## bare Pd(111) surface, C atom (bonded to 3 C, and to Pd of the surface) of intact adsorbed Ru(EtCp)2, coverage 0.95 per nm²
RPBE ΔSCF on r2SCAN+rVV10 geometries results
remark: its lab check passed, but had no case like this; partly dissociated, with a bond stretched by over 18%
core-level C 1s binding energy (from the Fermi level, calibrated to one measured line): 284.03 eV

## a-InGaZnO (In:Ga:Zn = 2:1:2), O atom (bonded to 1 In, 1 Ga and 1 Zn at 1.82 to 2.17 Å), defect-free, quenched sample 5
r2SCAN with semicore states results
remark: such values missed their lab check; a learned potential made the glass
quadrupole coupling C_Q of ¹⁷O: 5.28 MHz

## fluorinated monoclinic HfO2(-111), with 18.3 F per nm², reaction Hf* + 4 F* + 2 NH3(g) → Hf vacancy + HfF4(NH3)2(g) at a top Hf atom (originally bonded to 6 F; already out on the surface, 6.3 Å from its lattice site), in a rebuilt form of the surface, 1.31 nm² cell
RPBE//r2SCAN+rVV10 results
remark: not checked against measurements; the surface has many rebuilt forms, and lower ones may exist; the surface is metastable, as it has a lower form
overall reaction energy per atom removed: -0.34 eV

## zinc-blende gallium(III) arsenide, H_i–As_Ga center, charge 0, spin 1/2, about C3v symmetry
r2SCAN on HSE06 geometries results
remark: this charge is never the stable one
net spin on all the As atoms: 0.87 electrons
net spin on all the Ga atoms: 0.13 electrons
net spin on all the H atoms: 0.00 electrons

## reaction Ti(CH3CH(CH3)O)4* → Ti(CH3CH(CH3)O)3* + CH3CH(CH3)O* on Si-terminated C54-TiSi2(111) precovered with 3.3 N(CH3)2 per nm², 1.82 nm² cell
rev-vdW-DF2 results
remark: this method missed its lab check on clean surfaces' barriers; only an estimate, as no saddle converged
activation barrier from the adsorbed reactant: 2.00 eV
energy of the transition state relative to the gas-phase reactant: 1.15 eV

## hafnium orthosilicate in I41/amd, no. 141, H_i–B_Si center, charge -1, spin 1/2, about C1 symmetry, nucleus: Si with 4 O at 1.65 to 1.69 Å, 2.49 Å from the atom with the most spin
r2SCAN on HSE06 geometries results
remark: this charge is never the stable one
net spin on the atom (in its Voronoi cell): 0.143 electrons

## Ge solute atom in the Σ9 (114)/[1-10] symmetric tilt GB of face-centred cubic Rh, one solute atom per 1.23 nm²
RPBE results
remark: only its sign in r2SCAN was checked against measurements; the fracture surfaces are metastable
Rice-Wang change in the work of separation per solute atom (negative if embrittling) (solute left where the cleavage finds it): -0.93 eV

## reaction Ni(Me-amd)2* → Ni(CH3NC(CH3)NCH2)(Me-amd)* + H* on Al/Ni-terminated NiAl(110) precovered with 7.3 CH3 per nm², 1.64 nm² cell, Me-amd: N,N'-dimethylacetamidinate
harmonic transition-state theory on optB88-vdW//rev-vdW-DF2 results
remark: the same calculation in rev-vdW-DF2 missed its lab check on clean surfaces' barriers; the barrier may be far too high, as the path may not begin at the reactant's lowest pose; the surface itself rearranges; the layer rearranges into a higher form than its reference, and a lower one may exist; may be too fast, as any rise to the separated fragments isn't counted
log10 of the reaction probability per collision from the gas (300 °C, if the layer doesn't block it): -14.4

## HfSi(210) surface reaction SiClF3* → SiClF2* + F* (Si-terminated slab, cell edges b < c < a)
harmonic transition-state theory on r2SCAN+rVV10//rev-vdW-DF2 results
remark: the same calculation in rev-vdW-DF2 missed its lab check on barriers; DFT didn't follow the whole path
log10 of the forward rate constant in s⁻¹ (200 °C): 9.2
log10 of the forward rate constant in s⁻¹ (300 °C): 9.7
log10 of the forward rate constant in s⁻¹ (400 °C): 10.0
log10 of the backward rate constant in s⁻¹ (300 °C, per site at unit coverages): -0.8
log10 of the reaction probability per collision from the gas (300 °C): -1.8

## a-InGaZnO (In:Ga:Zn = 2:1:1), O atom (bonded to 3 In and 1 Zn; 3.20 Å from the defect) at an O vacancy (charge +2; the missing O was bonded to 1 In, 2 Ga and 1 Zn; nearest metals Ga at 2.1 Å, Ga at 2.3 Å, In at 2.7 Å, Ga at 3.0 Å and Zn at 3.0 Å)
LAK on r2SCAN geometries results
remark: such values missed their lab check; a learned potential made the glass; includes a lasting rearrangement of the glass
quadrupole coupling C_Q of ¹⁷O: 4.40 MHz

## β-silicon nitride, H_i–Si_N center, on the N site with 3 Si neighbours at a mean 1.74 Å, net spin 0 μB at charge +2 and 1 μB at charge +1, in a metastable form at charge +2
HSE06 results
remark: one charge is never the lowest (negative U); the pair isn't bound at some charges; such values missed their lab check
emission width at 0 K (electron capture at charge +2): 0.65 eV

## vacant O site near the boundary between non-crystalline Al2O3 and non-crystalline SiO2, 1.2 Å into the amorphous Al2O3 from interface 1
TASK results
remark: one site in one model; a metastable level in HSE06; the defect moves or rebonds away from this site; the same calculation in HSE06 missed its lab check
transition level above valence band of amorphous Al2O3 (0/-1): 3.98 eV
transition level above valence band of amorphous Al2O3 (-1/-2): 4.50 eV

## rhombohedral YOF in R-3m, Sr on Y's site
DD-RSH-CAM results
remark: this charge state isn't settled
distance from the Sr atom to its nearest neighbour, O (charge +3): 2.38 Å
displacement of the Sr atom from the lattice site (charge +3): 0.16 Å
distance from the Sr atom to its nearest neighbour, O (charge +2): 2.37 Å
displacement of the Sr atom from the lattice site (charge +2): 0.15 Å
distance from the Sr atom to its nearest neighbour, O (charge +1): 2.38 Å
displacement of the Sr atom from the lattice site (charge +1): 0.09 Å

## solid Fe(C6H8P)(C5H5) (C6H8P has SMILES PCc1cc[cH-]c1), molecular crystal, space group P21/c, 4 formula units per primitive cell
rev-vdW-DF2 results
remark: this method missed its lab check on differences between like compounds; probably too high, as the crystal has no thermal expansion or disorder
sublimation entropy at 298 K and 1 bar: 203 J/(mol K)

## bare monoclinic WO3(001), ordered monolayer of the carboxylic acid C7H5F9O2 (R-COOH → RCOO* + H*, R = 1H,1H,2H,2H-perfluorohexyl, H* on a surface anion), 1.84 molecules per nm², 1 per cell
rev-vdW-DF2 results
remark: protons moved, so the layer isn't quite the equation's product
number of gauche bonds in the tails: 0 per cell
mean number of bonds to the surface: 1 per molecule
bond length from the molecule's O to the surface's W: 2.24 Å

## interstitial O near the interface of Al2O3 on 4H-SiC(0001), 5.0 Å into the 4H-SiC from interface 2, the C face, (000-1), of 4H-SiC against Al2O3, bonded to 1 C + 2 Si at charge +2, bonded to 3 Si at charge -2
r2SCAN results
remark: one site in one model; shallow levels aren't counted; involves a charge that breaks a bond of the interface's own
stable charge with the Fermi level at the VBM of 4H-SiC: 0.00 e
stable charge with the Fermi level at the CBM of 4H-SiC: -1 e

## amorphous oxide of In and Zn in the atomic ratio 5:1, O atom (bonded to 2 In and 2 Zn at 1.98 to 2.40 Å), defect-free, quenched sample 7
r2SCAN with semicore states results
remark: such values missed their lab check; a learned potential made the glass; the sign means little, as η is near 1
quadrupole coupling C_Q of ¹⁷O: 2.27 MHz

## the second transition state in the aqueous cleavage of the Si-Si bond of SiF3-SiH3 (a cluster model of silicon) by water (helped by H3PO4), 3 further explicit waters, etchant at 1 mol/L, associative path; at this point: Si-Si breaks and 2 H transfers
ωB97M-V/SMD//B3LYP-D4 results
Si-Si Wiberg bond order (bond to the leaving group): 0.21
intrinsic atomic orbital charge on the central Si: 2.03 e
intrinsic atomic orbital charge on the leaving Si: -0.18 e

## antiferrodistortive STO, Sc_Ti–Sc_Ti center, charge 0, atom: O with 2 Sc at 1.98 to 2.02 Å and 2 Sr at 2.47 to 2.56 Å, 2.0 Å from the defect
r2SCAN ΔSCF results
remark: such values missed their lab check
core-level O 1s binding-energy shift (relative to the same site in the perfect crystal): -0.44 eV
core-level O 1s binding-energy shift (relative to the mean over O's sites in the perfect crystal): -0.45 eV
initial-state part of the O 1s shift (relative to the same site in the perfect crystal): -0.72 eV
final-state (screening) part of the O 1s shift (relative to the same site in the perfect crystal): 0.28 eV

## Sn_2 cluster on the clean TiC(100) surface, lowest form found, unreacted with the surface
PBEsol results
remark: the same calculation in r2SCAN+rVV10 missed its lab check; the program warned about an electronic state
binding energy per atom against free atoms (positive if bound): 3.68 eV

## hydroxyl-covered monoclinic ZrO2(-111) with a bridging OH density of 4.5 × 10¹⁴ cm⁻², N atom (in C16H41HfN4; bonded to 2 C and Hf; N-C 1.46 to 1.47 Å, N-Hf 2.03 Å) of reacted Hf(NEt2)4 (turned into C16H41HfN4 (with H from the slab, on O)), coverage 0.56 per nm²
r2SCAN+rVV10 results
remark: other products may be lower
height above the adsorbate-free surface's top heavy atom: 3.4 Å

## molybdenite (molybdenum disulphide) in P63/mmc, no. 194, W_i defect
HSE06 results
remark: a lower state may be missing; spin-orbit coupling matters here, and is left out; less sure for a partly filled d or f shell; a charge may not be stable; this method missed its lab check
transition level below conduction band (-1/-2): 0.01 eV

## the transition state of the gas-phase oxidative addition Ir(CH2CHCH2)(CO)2 + HI → IrH(CH2CHCH2)I(CO)2, singlet path
ωB97X-D3(BJ) results
I-H distance (breaking bond): 1.76 Å
I-H Mayer bond order (breaking bond): 0.68
Ir-I distance (forming bond): 3.16 Å
Ir-I Mayer bond order (forming bond): 0.27
Ir-H distance (forming bond): 1.77 Å
Ir-H Mayer bond order (forming bond): 0.31

## amorphous oxide of Ga and Zn in the atomic ratio 1:1, O atom (bonded to 1 Ga and 2 Zn; 3.32 Å from the defect) at an O vacancy holding one H (charge -1; as H on metal; the missing O was bonded to 1 Ga and 3 Zn; nearest metals Ga at 1.8 Å, Zn at 2.6 Å, Zn at 2.6 Å, Zn at 2.7 Å and Ga at 2.8 Å)
LAK on r2SCAN geometries results
remark: such values missed their lab check; a learned potential made the glass; metals trap two of the electrons; includes a lasting rearrangement of the glass
quadrupole coupling C_Q of ¹⁷O: 4.52 MHz